First-principles data

vacancy-ordered double perovskite cesium hexabromoplatinate(IV), (110) surface plane, 7.5 Å thick film | BLYP | ionization potential 6.1 eV